DFT results

Formula	System	Functional	Remark	Vertical emission energy if radiative (hole capture at charge -4) [eV]	Vertical photoionization energy (hole release from charge -3) [eV]
m-HfO₂	C in an interstitial position, net spin 1 μB at charge -3 and 0 μB at charge -4, in a metastable form at charge -3	DD-r2SCAN	one charge is never the lowest (negative U); the same atoms are lower as another defect; an unsure charge correction; the host also self-traps holes; such values missed their lab check	3.16	5.79